Relaxed structures from a DFT study of the ligand transfer F* + AlCl(CH3)2 → CH3* + AlFCl(CH3), which hands CH3 to a top La atom (originally bonded to 9 F) on LaF3(0001)

They can include metastable forms and reference structures, such as a clean host or a free molecule. Learned potentials proposed many of the starting structures, and made any amorphous part.

A slab (AlC2ClF81H6La27), relaxed in r2SCAN+rVV10 with the first 24 atoms held:
118
Lattice="12.3864 0 0 6.1932 10.727 0 0 0 27.5" pbc="T T F"
F 9.851 0.834 6.003
F 6.738 0.966 6.004
F 1.99 1.778 6.003
F 3.66 4.408 6.004
F 12.938 4.535 6
F 8.18 5.353 6.004
F 9.845 7.982 6
F 6.738 8.114 6.003
F 14.376 8.937 6
F 10.323 3.577 6.57
F 16.513 7.152 6.57
F 10.322 10.725 6.57
F 0 0 7.025
F 6.193 3.575 7.03
F 12.386 7.151 7.018
La 8.314 2.275 7.205
La 4.007 2.389 7.205
La 12.455 2.486 7.204
La 14.505 5.848 7.205
La 10.198 5.968 7.205
La 6.259 6.062 7.205
La 8.312 9.424 7.204
La 16.392 9.543 7.204
La 12.455 9.638 7.205
F 8.26 0.001 8.029
F 2.063 3.575 8.026
F 8.257 7.152 8.025
F 2.29 0.912 8.407
F 5.835 1.137 8.413
F 10.452 1.522 8.407
F 8.483 4.488 8.399
F 12.034 4.716 8.404
F 4.257 5.098 8.426
F 14.674 8.064 8.405
F 5.838 8.292 8.4
F 10.45 8.68 8.408
F 8.072 2.183 9.604
F 12.655 2.327 9.605
F 4.032 2.643 9.614
F 14.26 5.758 9.61
F 6.472 5.917 9.599
F 10.235 6.222 9.597
F 8.07 9.335 9.601
F 12.654 9.477 9.606
F 16.439 9.789 9.617
F 10.321 3.575 10.326
F 4.126 7.138 10.335
F 4.129 0.007 10.355
La 2.107 1.202 10.842
La 6.174 1.161 10.846
La 10.295 1.232 10.837
La 12.364 4.733 10.833
La 8.304 4.774 10.814
La 6.169 8.308 10.818
La 14.492 8.335 10.839
La 10.295 8.381 10.84
La 4.089 4.793 10.874
F 12.379 0 11.03
F 6.193 3.588 11.011
F 12.382 7.153 11.02
F 14.437 3.579 11.278
F 8.252 7.154 11.253
F 14.454 10.722 11.264
F 10.353 5.663 12.037
F 5.9 6.09 12.046
F 4.162 2.128 12.077
F 12.101 2.518 12.058
F 8.49 2.573 12.055
F 14.701 6.135 12.074
F 16.549 9.176 12.078
F 8.498 9.715 12.052
F 12.1 9.661 12.061
F 10.307 0.876 13.242
F 1.792 1.338 13.243
F 8.034 4.981 13.232
F 6.464 1.336 13.252
F 4.151 4.5 13.344
F 12.622 4.952 13.256
F 10.284 8.054 13.261
F 6.474 8.427 13.258
F 14.174 8.478 13.256
F 4.133 0.034 13.681
F 10.309 3.556 13.657
F 4.107 7.1 13.782
La 10.306 5.824 14.446
La 6.172 6.06 14.414
La 4.135 2.281 14.517
La 8.359 2.422 14.469
La 12.286 2.431 14.466
La 14.451 6.048 14.52
La 16.51 9.407 14.475
La 8.369 9.602 14.456
La 12.288 9.612 14.469
F 14.456 3.595 14.849
F 8.268 0.001 14.887
F 6.215 3.611 14.869
F 8.279 7.163 14.933
F 12.339 7.171 14.877
F 6.184 10.706 14.863
F 2.52 0.894 15.649
F 11.816 4.442 15.637
F 5.738 0.91 15.664
F 10.326 1.769 15.665
F 8.748 4.465 15.652
F 5.683 8.028 15.679
F 14.941 8.106 15.667
F 10.328 9.005 15.677
F 4.229 5.335 15.841
H 3.248 2.442 17.243
H 5.022 2.598 17.335
Cl 14.192 5.575 17.522
Al 3.926 4.961 17.586
C 4.07 3.009 17.693
H 5.019 7.171 18.264
H 6.164 5.845 18.453
C 5.113 6.131 18.584
H 4.039 2.72 18.75
H 4.923 6.105 19.66
